Calculated properties

| crystal | symmetry | case | method | remark | result |
|---|---|---|---|---|---|
| Zn2GaAl3O8 | R-3m | neutral O vacancy (next to 3 Al and 1 Zn), 28-atom cell | GGA-PBEsol | - | average nearest-neighbor outward relaxation at the defect site -0.088 Å; largest displacement of a host atom 0.398 Å |
| CdZn5 | P-6m2, No. 187 | V(Cd)[0] center, 24-atom cell | GGA-PBE | - | DOS within ~0.4 eV of EF 0.293 states/eV per atom |
| NbW2 | Fmmm | - | GGA-PBE | - | atomic volume 16.7 Å3/atom |
| NbSnSe3S | Pm, No. 6 | - | MACE-MPA-0 (machine-learned potential) | doubtful: it includes the strain energy of another functional's geometry | formation energy from the elements -0.56 eV/atom |